Simulation summary

- orthorhombic digallium triselenide: HSE06 + spin-orbit coupling undoped Seebeck coefficient with scattering by density of states (900 K) -880 μV/K
- Ag$_{2}$SiTe$_{3}$ (Cmc2$_{1}$, orthorhombic): HSE06 + spin-orbit coupling undoped Seebeck coefficient with scattering by density of states (600 K) -356 μV/K, undoped Seebeck coefficient with scattering by density of states (900 K) -101 μV/K
- Ba2Ge (Pnma): HSE06 + spin-orbit coupling undoped Seebeck coefficient with scattering by density of states (300 K) -291 μV/K, undoped Seebeck coefficient with scattering by density of states (600 K) -146 μV/K, undoped Seebeck coefficient with scattering by density of states (900 K) -126 μV/K
- MgHg3S4 (P-43m): r2SCAN + spin-orbit coupling (remark: The undoped crystal's own electrons and holes change the coefficient by 10 μV/K or more up to 10¹⁹ per cm³ at 900 K, and the second set's often at heavier doping and lower temperature too. Those values hang on the gap, and on giving electrons and holes the same relaxation time. r2SCAN usually makes a gap too narrow. HSE06 gives these bands a gap of 1.36 eV) undoped Seebeck coefficient with scattering by density of states (600 K) -600 μV/K, undoped Seebeck coefficient with scattering by density of states (900 K) -382 μV/K
- CdZn$_{4}$Se$_{5}$ (I-4m2, tetragonal): r2SCAN + spin-orbit coupling undoped Seebeck coefficient with scattering by density of states (900 K) -821 μV/K
- marcasite-type osmium ditelluride: r2SCAN + spin-orbit coupling (remark: The undoped crystal's own electrons and holes change the coefficient by 10 μV/K or more up to 10¹⁹ per cm³ at 900 K, and the second set's often at heavier doping and lower temperature too. Those values hang on the gap, and on giving electrons and holes the same relaxation time. r2SCAN usually makes a gap too narrow. HSE06 gives these bands a gap of 1.07 eV) undoped Seebeck coefficient with scattering by density of states (600 K) -220 μV/K, undoped Seebeck coefficient with scattering by density of states (900 K) -205 μV/K
- cubic antiperovskite Ba$_{3}$SnO: HSE06 + spin-orbit coupling undoped Seebeck coefficient with scattering by density of states (300 K) -6 μV/K, undoped Seebeck coefficient with scattering by density of states (600 K) 54 μV/K, undoped Seebeck coefficient with scattering by density of states (900 K) 54 μV/K
- GaAlSb$_{2}$ (P-4m2, tetragonal): HSE06 + spin-orbit coupling undoped Seebeck coefficient with scattering by density of states (600 K) -597 μV/K, undoped Seebeck coefficient with scattering by density of states (900 K) -396 μV/K